Computed values

HSE06 gives Cs4As3 [Cmcm] a computed minimum direct band gap of 0.79 eV.

HSE06 gives CsSiBO4 [Pna21] a computed minimum direct band gap of 7.18 eV and a computed band gap with SOC of 7.17 eV.

HSE06 gives K2UO2(C2O4)(SO4)·3H2O [P-1] a computed minimum direct band gap of 3.75 eV, a computed band gap with SOC of 3.53 eV and a computed smallest direct gap including spin–orbit coupling (SOC) of 3.55 eV.

HSE06 predicts that Pu2HCl3 [C2/m] has a computed minimum direct band gap of 0.25 eV.

r2SCAN+rVV10 predicts that C16H18FNO2 [C2] has a computed minimum direct band gap of 4.19 eV.

HSE06 gives Na2PbPuF8 [Pmmm] a computed minimum direct band gap of 2.13 eV.

HSE06 gives BaScReO6 [P312] a computed minimum direct band gap of 3.61 eV, a computed band gap with SOC of 3.54 eV and a computed smallest direct gap including spin–orbit coupling (SOC) of 3.54 eV.

HSE06 gives Na3CeTi2Se6 [C2/m] a computed minimum direct band gap of 1.80 eV.

r2SCAN+rVV10 gives C7H13N13O5 [P-1] a computed minimum direct band gap of 1.56 eV.

HSE06 gives Cs2LiTlF6 [Fm-3m] a computed minimum direct band gap of 5.45 eV, a computed band gap with SOC of 5.43 eV and a computed smallest direct gap including spin–orbit coupling (SOC) of 5.43 eV.

HSE06 gives Ba4GeSi [R-3m] a computed minimum direct band gap of 0.37 eV, a computed band gap with SOC of 0.33 eV and a computed smallest direct gap including spin–orbit coupling (SOC) of 0.33 eV.

r2SCAN+rVV10 gives BiRhCl6 [C2] a computed minimum direct band gap of 1.77 eV and a computed band gap with SOC of 1.57 eV.

r2SCAN+rVV10 gives C10H11NOS [P-1] a computed minimum direct band gap of 4.01 eV.

HSE06 gives NaP2 [C2/m] a computed minimum direct band gap of 1.98 eV and a computed band gap with SOC of 1.41 eV.

HSE06 gives LiMg2ReH6 [R-3m] a computed minimum direct band gap of 3.10 eV, a computed band gap with SOC of 2.96 eV and a computed smallest direct gap including spin–orbit coupling (SOC) of 2.99 eV.

HSE06 predicts that PdSnS4 [P2/m] has a computed minimum direct band gap of 1.47 eV, a computed band gap with SOC of 1.01 eV and a computed smallest direct gap including spin–orbit coupling (SOC) of 1.48 eV.

HSE06 predicts that CePaS4 [I41/amd] has a computed minimum direct band gap of 1.76 eV.

HSE06 gives SbSiSe3 [R-3] a computed minimum direct band gap of 0.98 eV, a computed band gap with SOC of 0.89 eV and a computed smallest direct gap including spin–orbit coupling (SOC) of 0.89 eV.

HSE06 predicts that Ba3MnNpS6 [R-3c] has a computed minimum direct band gap of 1.67 eV.

HSE06 gives MnPtO4 [P21/c] a computed minimum direct band gap of 1.78 eV and a computed band gap with SOC of 1.41 eV.

HSE06 predicts that α-Cs2MoO4 [Pnma] has a computed minimum direct band gap of 6.18 eV and a computed band gap with SOC of 6.18 eV.

HSE06 gives RbKZn2AsP [P3m1] a computed minimum direct band gap of 1.27 eV and a computed band gap with SOC of 1.19 eV.

HSE06 predicts that ScIrZn4 [F-43m] has a computed minimum direct band gap of 0.99 eV, a computed band gap with SOC of 0.95 eV and a computed smallest direct gap including spin–orbit coupling (SOC) of 0.95 eV.

HSE06 predicts that IrPS [P21/c] has a computed minimum direct band gap of 2.51 eV, a computed band gap with SOC of 2.15 eV and a computed smallest direct gap including spin–orbit coupling (SOC) of 2.52 eV.